Computed values

The recoil ejection of F from the surface of H-passivated Si(111) (initially one H per top-layer Si) with HF added at a coverage of 2.6 nm⁻² (kick along the outward normal to the F atom, which has 1 F-Si bond to the surface and is outermost, 1.15 nm² cell at 0 K) was studied in r2SCAN meta-GGA (remark: Bader's method divides the host's own bonds unreliably), where its mean partial charge from Bader analysis on the silicon attached to it before momentum transfer equals 2.08 e.